According to DFT-r2SCAN, a Ga atom (bonded to 5 O; 2.49 Å from the defect) at interstitial H (charge +1; as a hydroxyl; nearest metals Ga at 2.5 Å, Ga at 2.6 Å, In at 2.7 Å, Ga at 2.7 Å and In at 2.9 Å) in amorphous In-Ga oxide (In:Ga = 1:2) (remark: such values missed their lab check; a learned potential made the glass; includes a lasting rearrangement of the glass) has a ⁷¹Ga quadrupole coupling constant (C_Q) of 18.6 MHz and an electric field gradient asymmetry parameter of 0.54. According to ωB97M-V/SMD//B3LYP-D4, the fifth transition state in the aqueous cleavage of the Si-N bond of Si(NH2)2-NH in the ring Si(NH2)2NH(SiH2NH) (a cluster model of silicon nitride) by acid hydrolysis with H3O⁺ (3 further explicit waters, etchant at 1 mol/L, associative path; at this point: Si-N breaks) has a Si–N(leaving group) Wiberg bond index of 0.21, a central Si atomic charge (IAO) of 1.77 e and an IAO-derived partial atomic charge on the N being displaced of -0.99 e. At the DFT-r2SCAN level, Al at the hcp Ru (21-31) twin grain boundary (one solute atom per 0.93 nm²) (remark: this method missed its lab check) shows a segregation energy at the most stable site, relative to a substitutional site in bulk Ru (negative = favorable segregation) of -0.59 eV. According to ωB97M-V//ωB97X-D3(BJ), the reactant complex of the gas-phase ligand exchange Si(CH3)3(N(CH3)2) + AlH3 → SiH(CH3)3 + AlH2(N(CH3)2) (singlet) (remark: not checked against measurements) has a H(298 K) − ΣH(free reactants, 298 K) of -126.1 kJ/mol.